Calculated properties

Crystal; Symmetry; Functional; Result
cubic Al1 Fe1 Pt1 Ti1; F4̄3m; r²SCAN; "wavelength of the dip in reflectivity 560 nm; dip reflectance 47 %"
cubic Ir1 K1 O3; Pn3̄; r²SCAN; "bulk/shear modulus ratio 2.14; speed of sound (longitudinal) 5.03 km/s; shear sound velocity 2.70 km/s; Debye sound velocity vD 3.02 km/s; Debye temperature TD 372 K; amorphous limit of the lattice thermal conductivity 1.0 W m-1 K-1"
monoclinic ordered AuIn₀.₅Ga₀.₅; P2₁/m; r²SCAN; "minimum gold–gallium bond distance d_min 2.59 angstrom; minimum gold–indium bond distance d_min 2.86 angstrom"
Mg5Au4Zn; P4/mmm; r²SCAN; "spectral width of the hyperbolic regime 0.00 eV; average imaginary part of the interband relative permittivity (800–2500 nm) 41"